the reaction HCHO* → CH2* + O* on Ru(0001) by optB88-vdW//rev-vdW-DF2 (remark: not checked against measurements) => ΔE<sub>rxn</sub> (species adsorbed separately) -1.08 eV
Si<sub>0.5</sub>Ge<sub>0.5</sub>(100)-(2×1) with H-capped dimers (one H per dimer atom) and adsorbed NH<sub>3</sub>, intact molecule, surface coverage 0.82 nm^-2 by r2SCAN+rVV10 (remark: one random arrangement of the alloy) => adsorbate charge state from Bader charge analysis (net charge, electron gain negative) 0.00 e, VL shift upon adsorption -0.27 eV